Simulation summary

formula	case	theory	remark	result
(3-dimethylaminopropyl)dimethylindium adsorbed on bare amorphous InGaZnO4	coverage 0.86 per nm², intact	r2SCAN+rVV10	partly dissociated, with a bond stretched by over 18%; one small patch, and a learned potential made the glass; at best metastable, as a reacted form is lower in r2SCAN+rVV10	closest bonding distance of adsorbate In to surface O 2.09 Å; closest bonding distance of adsorbate C to surface Ga 2.00 Å; maximum adsorption-induced In–C bond length change 1.568 Å; maximum adsorption-induced In–N bond length change -0.068 Å; maximum adsorption-induced C–N bond length change 0.012 Å
OH-terminated amorphous SiO2 (4.1 OH nm⁻²)	bis(cyclopentadienyl)dimethylhafnium adsorbed on a full inhibitor layer of butylphosphonic acid (bound by BuPO3H2 + OH* → PC4H10O3* + H2O; 3.4 per nm²), less one molecule per cell,, 1.45 nm² cell	rev-vdW-DF2//r2SCAN+rVV10	not checked against measurements; one patch of a glass that a learned potential made; the slab has a lower form	molecular adsorption energy (negative if bound) -0.76 eV
H2 adsorbed on Ru(0001) precovered with 2.5 chd per nm²	1.59 nm² cell, chd: 1,3-cyclohexadiene	r2SCAN+rVV10//rev-vdW-DF2	the same calculation in rev-vdW-DF2 missed its lab check on clean surfaces; an adsorbed state may be short-lived; it may split as it lands; the clean surface's cell may differ in width	change in adsorption energy relative to the clean surface (positive = weaker binding) 0.28 eV
H-terminated Si(110) except at the reaction site	reaction PH3(g) → PH2* + H* (dissociative adsorption) at two bonded surface atoms (bare Si and bare Si), 1.25 nm² cell	HSE06-D3(BJ)//r2SCAN+rVV10	not checked against measurements	ΔE_ads before reaction (negative if bound) -1.24 eV; reaction energy with the separated reactants as the zero of energy, to the product -2.51 eV
polar orthorhombic HfO2 (space group Pca2₁)	clamped to the polar phase's (011) plane at +3% biaxial strain, in its own lowest orientation	r2SCAN+rVV10	not checked against measurements	min(a_pc, b_pc, c_pc) 5.032 Å; second-longest pseudocubic lattice parameter 5.077 Å; length of the longest pseudocubic cell edge 5.388 Å
scission of surface-bound Al(CH3)Cl into surface-bound AlCl and CH3 on Mo(321)	-	rev-vdW-DF2	this method missed its lab check	E_a from the adsorbed reactant 0.20 eV
non-crystalline Al2O3 carrying 7.2 fluorine atoms per nm² of surface	surface Al atom (bonded to F and 3 O; 1.6 Å below the adsorbate-free surface's top heavy atom) beside intact adsorbed HBr, coverage 0.90 per nm²	PBEsol ΔSCF on r2SCAN+rVV10 geometries	its lab check passed, but had no case like this; one small patch, and a learned potential made the glass; the surface is metastable, as it has a lower form; a bond of the surface opens	Al 2p3/2 CLS relative to the substrate component -0.15 eV